SnPb4STe4 (space group R3m) by HSE03 -> calculated band gap E_g 0.59 eV
MgPbSn4Se6 (space group P2/m), +3.6% shear strain between [001] and [010] by HSE06 -> calculated band gap E_g 0.00 eV